Task: estimate the HSE06+D3(BJ) result for ZrSnSe4 (space group #10).
Answer: average volume per atom 24.4 Å³/atom

Q: What does AM05 give for Mg3HgTe4 (space group P-43m) (-1.5% uniaxial strain along [001])?
A: The average volume per atom is 33.9 Å³/atom.

Q: What does SevenNet-l3i5 (machine-learned potential) give for V3Cu (space group #65)?
A: The average volume per atom is 13.2 Å³/atom.

Q: What does r2SCAN give for Au3Cu5 (space group Cmmm)?
A: The average volume per atom is 13.8 Å³/atom.